Simulation summary

At the ωB97X-D3(BJ) level, gaseous B(iPr)Cl2⁺ (doublet, cation of: dichloro(isopropyl)borane) shows a centre-to-ligand B–C distance of 1.845 Å, a centre-to-ligand B–Cl distance of 1.682 Å, a smallest ∠(C–B–Cl) of 111 °, a maximum bond angle θ(C-B-Cl) of 116 ° and a bond angle ∠(Cl–B–Cl) of 133 °.
At the r2SCAN level, the B-C interstitial pair in copper in Fm-3m (periodic simulation cell of 108 sites) shows a B–C interatomic distance (most energetically favourable geometry identified) of 1.56 Å.
At the ωB97X-D3(BJ) level, the transition state of the gas-phase ligand exchange Ru(C2H5)Cp(CO)2 + BH3 → RuHCp(CO)2 + BH2CH2CH3 (along the singlet reaction coordinate) shows an incipient B–C bond distance of 1.68 Å and a B–C Mayer bond order (forming bond) of 0.84.